Calculated properties

Crystal	Symmetry	Method	Result
Ga4SiO8	C2/m	GW (G₀W₀@r²SCAN)	computed smallest direct band-gap energy Eg,dir 5.55 eV; Z(VBM) 0.79; Z_CBM 0.85; computed Eg^SOC 5.54 eV; computed smallest direct gap including spin–orbit coupling (SOC) 5.55 eV
CuNi2Ti3(PO4)6	P1	r²SCAN+U	computed smallest direct band-gap energy Eg,dir 1.03 eV
OsMnKO6	P312	HSE06	computed smallest direct band-gap energy Eg,dir 1.78 eV
ReThRbN4	P21/m	HSE06	computed smallest direct band-gap energy Eg,dir 3.51 eV; computed Eg^SOC 3.40 eV; computed smallest direct gap including spin–orbit coupling (SOC) 3.51 eV
RbHSO4	Pc	HSE06	computed smallest direct band-gap energy Eg,dir 7.43 eV; computed Eg^SOC 7.37 eV
C13H11Cl2CuN3OS	P-1	HSE06	computed smallest direct band-gap energy Eg,dir 2.27 eV
CoRbSeCl6	P1	HSE06	computed smallest direct band-gap energy Eg,dir 1.73 eV
C7H9AuN4S2	P-1	r²SCAN+rVV10	computed smallest direct band-gap energy Eg,dir 2.97 eV; computed Eg^SOC 2.63 eV